First-principles data

interstitial O in amorphous In-Ga-Zn-O with an In:Ga:Zn atomic ratio of 4:1:1, at a site where it rests at charge 0 as a peroxide ion, with O bonded to Zn at 2.04 Å, In at 2.20 Å, In at 2.46 Å, and O bonded to In at 2.10 Å, In at 2.35 Å
functional: DD-PBE0
remark: a learned potential made the glass; not checked against measurements, and a related check on crystals missed; a single hole may be bound too weakly; one site in one model
effective correlation energy U: -0.92 eV

N on O's site in amorphous In-Ga-Zn oxide (In:Ga:Zn = 1:2:1), at an O site originally bonded to Ga at 1.88 Å, Zn at 2.03 Å, Zn at 2.12 Å, In at 2.32 Å
functional: HISS
remark: a learned potential made the glass; not checked against measurements, and a related check on crystals missed; a single hole may be bound too weakly; one site in one model
effective correlation energy U: -0.20 eV

interstitial oxygen in low-density amorphous InGaZnO4 (4.75 g/cm³), mean over sites
functional: HSE06 (relaxed in HSE06)
remark: a learned potential made the glass; not checked against measurements, and a related check on crystals missed
effective correlation energy U: -0.65 eV

interstitial O in amorphous In-Ga-Zn-O with an In:Ga:Zn atomic ratio of 3:1:1, at a site where it rests at charge 0 as a peroxide ion, with O bonded to Ga at 1.97 Å, In at 2.19 Å, and O bonded to Zn at 2.01 Å, In at 2.20 Å
functional: r2SCAN meta-GGA
remark: a learned potential made the glass; not checked against measurements, and a related check on crystals missed; a single hole may be bound too weakly; one site in one model; a lower form of another sort isn't counted
effective correlation energy U: -1.00 eV

N on O's site in amorphous Ga-Zn oxide (Ga:Zn = 1:5), mean over 4 sites with 1 Ga + 3 Zn around the replaced O
functional: HSE06 hybrid DFT
remark: a learned potential made the glass; not checked against measurements, and a related check on crystals missed; a single hole may be bound too weakly
effective correlation energy U: 0.01 eV

an O vacancy near the interface of amorphous Al2O3 on amorphous InGa3Zn2O8, 2.6 Å into the amorphous InGa3Zn2O8 from interface 1, at a site bonded to 1 Ga + 2 Zn
functional: HISS
remark: one site in one model; includes a wider rearrangement of the stack; not converged with the cell's size; a lower structure may be missing; the same calculation in HSE06 missed its lab check
effective correlation energy U (charge +1): -1.17 eV

O vacancy in the near-interface region of a SiO2/Si3N4 heterostructure, 2.6 Å into the amorphous SiO2 from interface 2, at a site bonded to 2 Si
functional: HISS
remark: one site in one model; not converged with the cell's size; the same calculation in HSE06 missed its lab check
effective correlation energy U (charge +1): -1.13 eV

near-interfacial H_i defect in an a-HfO2/a-SiO2 stack, 3.8 Å into the amorphous HfO2 from interface 1, bonded to 1 O at charge +1, bonded to 3 Hf at charge -1
functional: HISS
remark: one site in one model; the same calculation in HSE06 missed its lab check
effective correlation energy U (charge 0): -4.19 eV

interstitial molecular O2 in amorphous In-Ga-Zn-O with In:Ga:Zn of 5:1:6, at a site beside a void where it rests at charge 0 as a triplet O2 molecule, with O bonded to no metal, and O bonded to In at 2.60 Å
functional: DD-PBE0
remark: a learned potential made the glass; not checked against measurements, and a related check on crystals missed; one site in one model
effective correlation energy U: 0.48 eV

N vacancy near the interface of Si3N4 on the polar faces of GaN, 4.0 Å into the amorphous Si3N4 from interface 2, the N face, (000-1), of GaN against Si3N4, at a site bonded to 3 Si
functional: TASK
remark: one site in one model; the defect moves or rebonds away from this site; the same calculation in HSE06 missed its lab check
effective correlation energy U (charge 0): -1.41 eV

V_O near the interface of SiO2 on Si0.75Ge0.25(001), Si0.75Ge0.25 lattice-matched in plane to Si, 0.7 Å into the amorphous SiO2 from interface 2, at a site bonded to 2 Si
functional: HISS
remark: one site in one model; the same calculation in HSE06 missed its lab check
effective correlation energy U (charge +1): -1.33 eV

interstitial H near the Si(111)/SiO2 interface, 2.0 Å into the amorphous SiO2 from interface 2, bonded to 1 O at charge +1, bonded to 1 H at charge -1
functional: HSE06 hybrid DFT
remark: one site in one model; the defect moves or rebonds away from this site; this method missed its lab check
effective correlation energy U (charge 0): 0.15 eV

peroxo defect of charge +2 arising from hole self-trapping in noncrystalline In-Ga oxide (In:Ga molar ratio 1:1), on atoms within a few Å of an O site at the top of the valence band, originally bonded to Ga at 1.88 Å, In at 2.06 Å, In at 2.08 Å
functional: r2SCAN meta-GGA
remark: a learned potential made the glass; not checked against measurements, and a related check on crystals missed; a single hole may be bound too weakly; one site in one model; the holes would rather be in the valence band
effective correlation energy U: 0.32 eV

an O vacancy near the interface of SiO2 on the polar faces of 4H-SiC, 0.9 Å into the amorphous SiO2 from interface 1, the Si face, (0001), of 4H-SiC against SiO2, at a site bonded to 2 Si
functional: r2SCAN meta-GGA
remark: one site in one model; the same calculation in HSE06 missed its lab check
effective correlation energy U (charge +1): -0.87 eV

interstitial H near the interface of pseudomorphic Si0.5Ge0.5 on Si(001), 4.2 Å into the Si0.5Ge0.5 from interface 1, bonded to 2 Si at charge +1, bonded to 1 Si at charge -1
functional: TASK
remark: one site in one model; the same calculation in HSE06 missed its lab check
effective correlation energy U (charge 0): -0.32 eV

interstitial molecular O2 in amorphous In-Ga-Zn-O with In:Ga:Zn of 2:1:3, at a site beside a void where it rests at charge 0 as a triplet O2 molecule, with O bonded to Zn at 2.15 Å, and O bonded to no metal
functional: DD-PBE0
remark: a learned potential made the glass; not checked against measurements, and a related check on crystals missed; one site in one model
effective correlation energy U: 0.74 eV

near-interfacial O_i defect in an a-HfO2/a-InGaZn4O7 stack, 1.9 Å into the amorphous HfO2 from interface 1, bonded to 2 Hf + 1 O at charge +2, bonded to 4 Hf at charge -2
functional: HSE06 hybrid DFT
remark: one site in one model; this method missed its lab check
effective correlation energy U (charge 0): 0.98 eV
effective correlation energy U (charge -1): -0.72 eV

amorphous indium zinc oxide (In:Zn = 1:1 in atomic ratio) with interstitial oxygen, at a site where it rests at charge 0 as a peroxide ion, with O bonded to In at 2.19 Å, In at 2.23 Å, In at 2.30 Å, and O bonded to Zn at 1.99 Å, In at 2.27 Å
functional: HISS
remark: a learned potential made the glass; not checked against measurements, and a related check on crystals missed; a single hole may be bound too weakly; one site in one model; includes a lasting rearrangement of the glass
effective correlation energy U: -1.10 eV

interstitial O in amorphous In-Ga-Zn-O with an In:Ga:Zn atomic ratio of 1:3:2, at a site where it rests at charge 0 as a peroxide ion, with O bonded to Ga at 1.88 Å, Zn at 2.08 Å, and O bonded to Ga at 1.84 Å
functional: DD-PBE0
remark: a learned potential made the glass; not checked against measurements, and a related check on crystals missed; a single hole may be bound too weakly; one site in one model
effective correlation energy U: -0.43 eV

an O vacancy near the interface of amorphous Al2O3 on amorphous InGaZn4O7, 0.2 Å into the amorphous Al2O3 from interface 1, at a site bonded to 1 Al + 1 Ga + 2 Zn
functional: HSE06 hybrid DFT
remark: one site in one model; a nearby site is lower; a lower state of another sort isn't counted; not converged with the cell's size; a lower structure may be missing; this method missed its lab check
effective correlation energy U (charge +1): -0.69 eV

an O vacancy near the interface of Al2O3 on Al0.25Ga0.75N(0001), 4.8 Å into the amorphous Al2O3 from interface 1, the Ga face, (0001), of Al0.25Ga0.75N against Al2O3, at a site bonded to 3 Al
functional: HSE06 hybrid DFT
remark: one site in one model; a nearby site is lower; a lower state of another sort isn't counted; not converged with the cell's size; a lower structure may be missing; this method missed its lab check
effective correlation energy U (charge +1): 0.13 eV

one N atom replacing one O atom in amorphous In-Ga-Zn oxide (In:Ga:Zn atomic ratio 2:1:1), mean over sites
functional: DD-PBE0
remark: a learned potential made the glass; not checked against measurements, and a related check on crystals missed; a single hole may be bound too weakly
effective correlation energy U: -0.06 eV

N on O's site in amorphous In-Ga oxide (In:Ga = 1:5), at an O site originally bonded to Ga at 1.87 Å, Ga at 1.91 Å, Ga at 1.92 Å
functional: HISS
remark: a learned potential made the glass; not checked against measurements, and a related check on crystals missed; a single hole may be bound too weakly; one site in one model
effective correlation energy U: 0.58 eV

N vacancy near the heterointerface of Al0.25Ga0.75N grown pseudomorphically on GaN(0001), 3.5 Å into the Al0.25Ga0.75N from interface 1, the Ga face, (0001), of GaN against Al0.25Ga0.75N, at a site bonded to 1 Al + 3 Ga
functional: HISS
remark: one site in one model; the same calculation in HSE06 missed its lab check
effective correlation energy U (charge +2): -0.19 eV
effective correlation energy U (charge +1): 2.80 eV
effective correlation energy U (charge 0): 0.16 eV